Computed values

## Cs2NiFeS4 (Fddd)
r²SCAN+rVV10 results
electron effective mass: 2.10 m_e

## NaCeON (R-3m)
r²SCAN results
electron effective mass: 30.00 m_e

## KHfPS5 (C2/m, no. 12)
r²SCAN+rVV10 results
electron effective mass: 1.30 m_e

## NaHgCrCl6 (P-31c, no. 163)
r²SCAN+U+rVV10 results
electron effective mass: 14.00 m_e

## CsMnInCl6 (P312, no. 149)
r²SCAN+U+rVV10 results
electron effective mass: 1.10 m_e

## Ag5BiSe4 (Immm, no. 71)
r²SCAN results
electron effective mass: 0.25 m_e

## Sr2BiAlTe5 (Cmc21, no. 36)
r²SCAN+rVV10 results
electron effective mass: 0.34 m_e

## C2H12BI3N2 (P21/m, no. 11)
r²SCAN+rVV10 results
electron effective mass: 0.21 m_e

## Ni2Mn3Cr(PO4)6 (P1, no. 1)
r²SCAN+U results
electron effective mass: 1.40 m_e

## C14H9CuNO5 (P21, no. 4)
r²SCAN+rVV10 results
electron effective mass: 34.00 m_e

## Y2Ag3ScTe6 (C2/m, no. 12)
r²SCAN+rVV10 results
electron effective mass: 0.75 m_e

## Pb3SnTe4 (Pm-3m, no. 221)
r²SCAN+rVV10 results
electron effective mass: 0.17 m_e

## double perovskite Sr2CaTeO6
r²SCAN results
electron effective mass: 0.55 m_e

## FrLiI2 (P4/nmm, no. 129)
r²SCAN+rVV10 results
electron effective mass: 0.32 m_e

## Cs2Cu3VF12 (C2/m, no. 12)
r²SCAN+U results
electron effective mass: 4.50 m_e

## MgMn3Br8 (R-3m, no. 166)
r²SCAN+U+rVV10 results
electron effective mass: 2.20 m_e